Computed values

* rutile SnO2 (space group P42/mnm), Ca on Sn's site, in its lowest form at each charge: HSEsol (remark: the supercell may bias an open shell's anisotropy; not checked against measurements) slope of the defect formation energy versus biaxial strain in the (001) plane (tensile positive) for charge state 0 -202 meV/%, slope of defect formation energy vs. axial tensile strain, uniaxial stress in the [100] direction, q = 0 -40 meV/%
* m-hafnium dioxide, (Cuᵢ–Sn_Hf) defect complex, lowest formation energy configuration for each q: DD-r2SCAN (remark: the supercell may bias an open shell's anisotropy; not checked against measurements) biaxial strain coefficient of the formation energy ((001) plane, tensile strain positive) in charge state +2, Fermi energy at the valence-band maximum -91 meV/%, slope of defect formation energy vs. tensile strain, uniaxial stress along [100], charge +2, Fermi level at the valence band edge -21 meV/%
* dicopper oxide (space group Pn3̄m), (Mg_Cu–Cl_O) defect complex, lowest formation energy configuration for each q: HSE06 hybrid DFT (remark: the supercell may bias an open shell's anisotropy; not checked against measurements) lower bound over defect orientations of the formation energy change per unit tensile biaxial strain in the (001) plane, charge -1, Fermi level at VBM -104 meV/%, biaxial strain coefficient of the defect formation energy ((001) plane, tensile positive), highest value over all orientations, charge state -1, Fermi energy at the valence-band edge 83 meV/%, strain sensitivity of the defect formation energy under [110] uniaxial tensile stress, signed minimum over orientations (q = -1, Fermi level at VBM) -60 meV/%, maximum strain derivative of the defect formation energy over orientations, uniaxial tension along [110], charge state -1, Fermi level at the VBM 44 meV/%
* rhombohedral lanthanum aluminum oxide (space group R3̄c), Mn_Al, lowest formation energy configuration for each q: DD-r2SCAN (remark: rough, as the host's stress is far from linear; the supercell may bias an open shell's anisotropy; not checked against measurements) biaxial strain coefficient of the formation energy ((001) plane, tensile strain positive) in charge state -1, Fermi energy at the valence-band maximum -301 meV/%, slope of defect formation energy vs. tensile strain, uniaxial stress along [100], charge -1, Fermi level at the valence band edge -71 meV/%
* beta-silicon nitride, Fe_Si, lowest formation energy configuration for each q: DD-r2SCAN (remark: the spin is unsure; the supercell may bias an open shell's anisotropy; not checked against measurements) slope of the defect formation energy versus biaxial strain in the (001) plane (tensile positive) for charge state 0 -233 meV/%, minimum ∂E_form/∂ε over orientations, uniaxial tension along [100] with lateral relaxation, charge state 0 -98 meV/%, strain derivative of the defect formation energy for uniaxial stress along [100] (tensile strain positive), charge state 0, maximum over defect orientations -32 meV/%
* theta-Al2O3 (space group C2/m), Mg on Al's site next to Mg on Al's site, in its lowest form at each charge: HSE06 hybrid DFT (remark: the pair may not be bound; the supercell may bias an open shell's anisotropy; not checked against measurements) biaxial strain coefficient of the formation energy ((001) plane, tensile strain positive) in charge state -1, Fermi energy at the valence-band maximum -253 meV/%, slope of defect formation energy vs. tensile strain, uniaxial stress along [100], charge -1, Fermi level at the valence band edge -50 meV/%
* bixbyite yttrium(III) oxide, (Si_Y–Ca_Y) defect complex, lowest formation energy configuration for each q: r2SCAN meta-GGA (remark: the supercell may bias an open shell's anisotropy; not checked against measurements) lower bound over defect orientations of the formation energy change per unit tensile biaxial strain in the (001) plane, charge +1, Fermi level at VBM 51 meV/%, biaxial strain coefficient of the defect formation energy ((001) plane, tensile positive), highest value over all orientations, charge state +1, Fermi energy at the valence-band edge 115 meV/%, strain sensitivity of the defect formation energy under [110] uniaxial tensile stress, signed minimum over orientations (q = +1, Fermi level at VBM) 9 meV/%, maximum strain derivative of the defect formation energy over orientations, uniaxial tension along [110], charge state +1, Fermi level at the VBM 62 meV/%
* quartz (silicon dioxide) (space group P3₂21), (Fᵢ–Al_Si) defect complex, lowest formation energy configuration for each q: DD-r2SCAN (remark: the supercell may bias an open shell's anisotropy; not checked against measurements) biaxial strain coefficient of the formation energy ((001) plane, tensile strain positive) in charge state -1, Fermi energy at the valence-band maximum -149 meV/%, strain sensitivity of the defect formation energy under [100] uniaxial tensile stress, signed minimum over orientations (q = -1, Fermi level at VBM) -76 meV/%, maximum strain derivative of the defect formation energy over orientations, uniaxial tension along [100], charge state -1, Fermi level at the VBM -49 meV/%
* monoclinic ZrO2 (space group P21/c), Mg on Zr's site next to Ti on Zr's site, in its lowest form at each charge: HSE06 hybrid DFT (remark: the pair may not be bound; the supercell may bias an open shell's anisotropy; not checked against measurements) biaxial strain coefficient of the formation energy ((001) plane, tensile strain positive) in charge state -3, Fermi energy at the valence-band maximum -89 meV/%, slope of defect formation energy vs. tensile strain, uniaxial stress along [100], charge -3, Fermi level at the valence band edge -106 meV/%